Computed values

crystal, functional, remark, thermochemical threshold energy at 0 K [eV]
gas-phase dissociative ionization e⁻ + Te(iPr)Cl → TeCl + iPr⁺ + 2 e⁻, PBE0-D3(BJ)//ωB97X-D3(BJ), not checked against measurements, 9.42